Mn2GeO4 (space group Pnma); Boltzmann equation in r2SCAN+U (remark: without scattering by spins); κ_L,max/κ_L,min at room temperature from the r²SCAN+U phonon BTE 2.03; lattice thermal conductivity along the least conductive direction at room temperature (r2SCAN+U) 2.31 W m-1 K-1; orientation-averaged phonon thermal conductivity at room temperature from r²SCAN+U Boltzmann transport calculations 3.81 W m-1 K-1
rhombohedral TlDyTe2 (space group R-3m, No. 166); Boltzmann equation in r2SCAN; ratio of coherence conductivity κ_c to total lattice thermal conductivity κ_L at room temperature (BTE with the r2SCAN functional) 7.00 %; highest-to-lowest directional ratio of lattice thermal conductivity κ_l at room temperature obtained by solving the BTE with r2SCAN force constants 1.32; lowest directional κ_L at room temperature (r2SCAN, phonon BTE) 0.79 W m-1 K-1; mean relative phonon linewidth at room temperature (BTE, r2SCAN) 3.50 %; average lattice thermal conductivity at room temperature (r2SCAN) 1 W m-1 K-1
K2CdSiO4 (space group Pca21); r2SCAN; V/N 15.7 Å3/atom
triclinic Hg2ReO5 (space group P-1, No. 2); r2SCAN+rVV10; bulk modulus 34 GPa
tetragonal Zn2GeTe4 (space group I-42m, No. 121); DD-r2SCANH with spin-orbit coupling; calculated VBM–CBM gap 0.94 eV
trigonal Ge2Te3 (space group P-31m, No. 162); Boltzmann equation in r2SCAN+rVV10; ratio of coherence conductivity κ_c to total lattice thermal conductivity κ_L at room temperature (BTE with the r2SCAN functional) 6.13 %; mean relative phonon linewidth at room temperature (BTE, r2SCAN) 2.52 %
monoclinic Mg(SCN)2 (space group C2/m, No. 12), (112)-oriented surface; r2SCAN; specific surface energy 0.11 J/m²
orthorhombic AgCdAlTe3 (space group C2221, No. 20), temperature: 300; r2SCAN; c-axis lattice thermal conductivity at room temperature from the Boltzmann transport equation with r2SCAN 2.10 W m-1 K-1
Sc4PSe3 (space group Cmmm); PBEsol; magnetic moment 0.00 μB/atom
Mg3HgTe4 (space group P-43m), temperature: 300, mass of: Hg, mass: 24.3; Boltzmann equation in the hybrid HSE06, with Hg's mass set to 24.3; proportion of lattice thermal conductivity due to interband phonon tunnelling at room temperature (Boltzmann transport, HSE06, modified mass for one element) 1.58 %; HSE06-BTE ratio of four-phonon to total scattering for heat-conducting modes at room temperature, with the mass of one atomic species altered 19.4 %; MFP above which phonons carry half of the heat at room temperature (HSE06 Boltzmann transport, mass of one element altered) 193.7 nm; a-axis lattice thermal conductivity at room temperature (BTE, HSE06, atomic mass of one element modified) 8.66 W m-1 K-1; HSE06 phonon thermal conductivity in the b direction at room temperature from Boltzmann transport theory with one element's mass artificially altered 8.66 W m-1 K-1; c-axis lattice thermal conductivity κ_l at room temperature from Boltzmann transport with the HSE06 hybrid functional and a modified mass for one element 8.66 W m-1 K-1
monoclinic Mg2GeSiN4 (space group Pc, No. 7); r2SCAN+rVV10; calculated Kane energy E_P of the lowest direct interband transition 3.96 eV
tetragonal NdScSb (space group I4/mmm, No. 139); r2SCAN (remark: 4f moments left out); magnetic moment 0.00 μB/atom
orthorhombic Ba4Cu3Mn2O4S4 (space group Ibam, No. 72), (011)-oriented surface; r2SCAN; specific surface energy 0.64 J/m²
rhombohedral HgHfS2 (space group R-3m, No. 166); HSE06; calculated VBM–CBM gap 0.52 eV
Sc2MoO6 (space group P321); a learned potential, harmonic, on a structure that the potential relaxed and DFT didn't; MLIP-predicted lowest ω_opt(Γ) (< 0 if imaginary) 29 cm^-1; ω_max(Γ) (MLIP, no LO-TO splitting) 829 cm^-1; lowest cell-doubling zone-boundary phonon frequency (MLIP, imaginary modes shown as negative) 50 cm^-1; largest imaginary phonon frequency from a machine-learning potential (given as negative, 0 if none) 0 cm^-1; highest phonon frequency from a machine-learned interatomic potential 832 cm^-1; first moment of the normalised phonon DOS from a machine-learned potential 388 cm^-1
hexagonal Sc4SbTe3 (space group P63/mmc, No. 194); r2SCAN+D4; magnetic moment 0.00 μB/atom